[PET-MAD-S 1.6 (machine-learned potential)] Ge1 Pd1 Si1 Zr1 (space group Pmn2₁, no. 31): isotropic shear modulus μ (Hill approximation) = 48.19 GPa, Hill-averaged Young's modulus = 128.8 GPa, Poisson's ratio (Hill) = 0.337, v_L (polycrystal) = 5.073 km s⁻¹, polycrystalline transverse sound velocity = 2.519 km s⁻¹, elastic Debye temperature θ_D = 331.9 K
[r2SCAN+D4] Cd1 S2 Se1 Zn2 (space group Imm2, no. 44): calculated E_g^dir = 1.746 eV
[rSCAN] Na1 Sb1 Se2 (space group R3m, no. 160): formation energy = -0.69 eV per atom
[r2SCAN meta-GGA] Pt6 Ta1 V1 (space group Cmmm, no. 65), +2.4% biaxial strain in the (001) plane: calculated energy gap = 0.00 eV
[HSE06 hybrid DFT] Ag1 Hf1 Zn2 (space group Fm3̄m, no. 225): K_0 = 106 GPa
[HSE06 hybrid DFT] In3 Na3 S5 Se1 (space group P31m, no. 157), at 1 GPa (remark: without LO-TO splitting): highest optical phonon frequency at Γ = 289 cm^-1
[BEEF-vdW] Hf1 Sn1 Te4 (space group P1̄, no. 2): calculated energy gap = 0.00 eV
[DFT (PBEsol)] Au2 B2 C1 La1 (space group I4/mmm, no. 139) (remark: without LO-TO splitting): highest optical phonon frequency at Γ = 1395 cm^-1
[DFT (PBEsol)] Ag3 Au1 Cs1 P2 Rb1 (space group Cm, no. 8) (remark: doubtful): average electronic part of the relative permittivity = 9.222, orientationally averaged refractive index in the long-wavelength limit = 3.037
[r2SCAN meta-GGA] Al1 N2 Ti7 (space group Fm3̄m, no. 225): formation energy = -0.95 eV per atom
[r2SCAN meta-GGA] Ag1 B1 C4 N4 (space group P4̄3m, no. 215), +0.75% uniaxial strain along [111]: V/N = 19.0 Å³/atom
[DFT (PBEsol)] ordered Zr₂In₀.₅Al₀.₅ (space group P6̄m2, no. 187) (remark: without LO-TO splitting): highest optical phonon frequency at Γ = 278 cm^-1